{"compound": "LaRu2B2(1 1 1) surface", "space_group": "No. 70", "method": "RPBE", "remark": "on (111), next to Ru", "activation barrier Ea for dissociating gaseous CH4 on the surface, calculated with the RPBE functional [eV]": 0.783, "ETS for CH4 dissociation in RPBE [eV]": 0.78}
{"compound": "HfVAs(2 1 0) surface", "space_group": "No. 62", "method": "RPBE", "remark": "on (210), next to V", "activation barrier Ea for dissociating gaseous CH4 on the surface, calculated with the RPBE functional [eV]": 0.811, "ETS for CH4 dissociation in RPBE [eV]": 0.81}
{"compound": "CoPt8", "space_group": "I4/mmm", "system": "(301) surface", "method": "RPBE", "remark": "on (301), next to Pt", "activation barrier Ea for dissociating gaseous CH4 on the surface, calculated with the RPBE functional [eV]": 1.07, "ETS for CH4 dissociation in RPBE [eV]": 1.07, "E_ads(dissociated CH4, adjacent fragments, RPBE) [eV]": 0.44}
{"compound": "NiCd(1 1 1) surface", "space_group": "No. 227", "method": "RPBE", "remark": "on the Ni side of (111), next to Ni", "activation barrier Ea for dissociating gaseous CH4 on the surface, calculated with the RPBE functional [eV]": 0.79, "ETS for CH4 dissociation in RPBE [eV]": 0.79}